Calculated properties

RbBe4P3 (space group R-3m) was studied in HSE06 (remark: doubtful: it includes the strain energy of another functional's geometry), where its formation energy per atom equals -0.37 eV/atom.

Within r2SCAN, tetragonal Al₅Rh₃Pt₂ (space group P4/mmm, No. 123) is found to have a formation energy per atom of -1.09 eV/atom.

Within PBEsol, cubic Pt₂FeGe (space group Fm3̄m, No. 225) is found to have a formation energy per atom of -0.10 eV/atom.

Sr4PSbICl (space group P-1) (P-1 order) was studied in PBEsol, where its formation energy per atom equals -1.50 eV/atom.